Simulation summary

tetragonal Pd3Pt5 (#139) | GGA-PBE (remark: doubtful: it includes the strain energy of another functional's geometry) | ΔH_mix from the Fm-3m end members Pt and Pd: -22.19 meV atom⁻¹
rhombohedral MnBi2Se2Te2 (#160), two-dimensional (2D) nanosheet, N = 2 layers | PBE+D3(BJ) (remark: doubtful) | E_vac − E_CBM: 3.85 eV